h-BN [P6_3/mmc, no. 194], strained +1.5% in shear between [0001] and [1-100]; rVV10; E_strain: 0.049 meV atom⁻¹; shear stress: 0.072 GPa
Zr3Se5Te [P3m1, no. 156]; rVV10; bulk modulus: 34 GPa
TaNb6Zn [Pm-3, no. 200]; r2SCAN+SOC; atomic volume: 18 Å3/atom
K2ZnO2 [I4/mmm, no. 139]; r2SCAN; density ρ: 2.905 g/cm3; mean nearest-neighbour (NN) spacing: 2.119 Å; unit-cell edge length a: 3.891 Å; cell length c: 13.26 Å; mean K-site bond distance (CN = 5): 2.764 Å; vs measured: K2ZnO2 (Ibam): density 3.45 g/cm³ (single crystal, X-ray density)
Sn2TaSe4Te2 [C2/m, no. 12], (001)-plane biaxial strain: -1%; rVV10; DOS within ~0.2 eV of EF: 0.503 states/eV per atom; E_strain: 0.904 meV atom⁻¹; avg. in-plane stress (+ = tension): -0.522 GPa
Ru2AgGa4 [I4/mmm, no. 139]; PBEsol+DMFT; largest persistent d-electron local moment in the paramagnet: 0.095 μ_B; highest instantaneous on-site magnetic moment of the d electrons: 1.456 μ_B; quasiparticle mass renormalisation: 1.109
CaMg2PdPt [Cmcm, no. 63]; LDA (remark: doubtful: it includes the strain energy of another functional's geometry); formation energy per atom: -0.7 eV per atom
InCdF3 [Pm-3m, no. 221]; r2SCAN; electron effective mass: 0.55 m0
Cd2SeTe [P-4m2], -0.75% uniaxial strain along [001]; r2SCAN; unit-cell edge length a: 4.511 Å; cell length c: 6.279 Å; density ρ: 5.607 g/cm3; mean nearest-neighbour (NN) spacing: 2.717 Å; distance from tellurium to the closest atom in its first coordination shell: 2.813 Å; maximum first-shell Te–neighbour separation r_max: 2.813 Å
LiScSn2O6 [R3, no. 146], uniaxial strain ε = -1.2% along [0001]; r2SCAN+rVV10; atomic volume: 11 Å3/atom
TiPtSe3Te [P3m1]; rVV10; atomic volume: 24 Å3/atom
Pd3Si2 [P-3m1, no. 164]; PET-OMAD-S (machine-learned potential); C44: 17.54 GPa; νH: 0.422; polycrystalline P-wave velocity: 4.741 km s⁻¹; polycrystalline transverse sound velocity: 1.742 km s⁻¹; Debye temperature ΘD from the average sound velocity: 240.1 K
AgCuBr6 [R-3]; LDA; formation energy per atom: -0.5 eV per atom
Mg2HgO3 [R-3m]; r2SCAN; formation energy per atom: -2.1 eV per atom
Zr3SeS5 [R3, no. 146]; r2SCAN (remark: doubtful: it includes the strain energy of another functional's geometry); formation energy per atom: -1.8 eV per atom
HfVZn [P4/nmm, no. 129]; PET-OMat-S (machine-learned potential) (remark: without LO-TO splitting); ω_max(Γ): 246 cm⁻¹